DFT results

1. Sn$_{2}$Ni$_{4}$Ca in I4/mcm, Pt-for-Ni substitution, 1/16 substitution: PET-OMat-S (machine-learned potential) substitution energy E$_{sub}$ -0.58 eV
2. AlZn$_{3}$ in P4/mmm: r2SCAN meta-GGA mean atomic volume 14.8 A^3/atom
3. Pd$_{3}$Sr$_{2}$(110) surface in Cmce, film 9.7 angstroms in thickness: r2SCAN meta-GGA DOS within ~0.2 eV of E$_{F}$ 0.366 states/eV per atom
4. ZnMg$_{2}$CaN in P4/mmm: HSE06 hybrid DFT mean atomic volume 18.1 A^3/atom
5. Ni$_{2}$Y$_{7}$Se$_{2}$ in Imm2: r2SCAN meta-GGA DOS within ~0.4 eV of E$_{F}$ 0.807 states/eV per atom
6. SnPdSe$_{4}$ in P2/m, sheet, 3 monolayers: TM E$_{vac}$ − E$_{CBM}$ 5.13 eV
7. Fe$_{5}$Si in P4/mmm: DFT (PBEsol) (remark: doubtful: it relaxed to a cell whose proportions differ from the given one's by over 8%) calculated band gap E$_{g}$ 0.00 eV
8. NaLi2LaP2 in P-3m1, (11-20) surface, 4.3 Å film: HSE12 E$_{vac}$ − E$_{CBM}$ 2.08 eV
9. Co$_{4}$W$_{3}$VGe$_{4}$ in Pm: MACE-MPA-0 (machine-learned potential) polycrystalline transverse sound velocity 2.427 km/s, Debye characteristic temperature from elastic data 344.5 K
10. ordered In$_{0.5}$Ga$_{0.5}$AlS$_{2}$Se in Cm: MS1 directionally averaged hole effective mass (harmonic mean) 0.934 m_e
11. LuCa$_{2}$SbO$_{6}$ in R$\bar{3}$: optPBE-vdW electron effective mass 0.42 m_e
12. Ta5Ti2C7 in R-3m: PET-OMat-S (machine-learned potential) C$_{44}$ 206.6 GPa, Poisson's ratio from the Hill-averaged bulk and shear moduli 0.247